Simulation summary

With r2SCAN, we obtain for polar o-HfO2 with 6.25% of the cations replaced by Mg and 3.12% of the O sites left vacant as compensation ((111) film, 0% biaxial strain, one Hf30Mg2O62 SQS) (remark: not checked against measurements) a calculated bandgap (counting any defect levels) of 4.4 eV. With RPBE//r²SCAN+rVV10, we obtain for the reaction OH(surface) + 1/2 Cl2(g) → Cl(surface) + 1/2 O2(g) + 1/2 H2(g) on reconstructed hydroxylated hexagonal La2O3(0001) (OH-terminated) with 10.0 OH/nm² replaced by Cl (periodic surface cell, 1.20 nm² in area) (remark: not checked against measurements; a rebuilt layer, which a real surface needn't reach) an average ΔE of reaction over the coverage range from zero to the present coverage of 0.66 eV. Calculations on an O atom (bonded to 1 In and 2 Ga; 3.03 Å from the defect) at interstitial H (charge +1; as a hydroxyl; nearest metals In at 2.6 Å, In at 2.6 Å, In at 3.0 Å, Ga at 3.2 Å and In at 3.8 Å) in amorphous In-Ga-Zn oxide (In:Ga:Zn = 3:1:1) with LAK on r²SCAN geometries (remark: such values missed their lab check; a learned potential made the glass) yield an electric quadrupole coupling constant C_Q of the O-17 nucleus of 4.54 MHz. With ωB97X-D3(BJ), we obtain for the formation of W(OH)F4I from WOF4 and HI via gas-phase addition an interatomic distance of the former H–I bond in the product of 3.34 angstrom, a MBO(H···I) for the cleaved bond in the product of 0.00, a newly formed W–I bond distance in the product of 2.65 angstrom, a Mayer bond order of the new W-I bond in the product of 1.11, a newly formed H–O bond distance in the product of 0.96 angstrom and a Mayer bond order of the new H-O bond in the product of 0.92.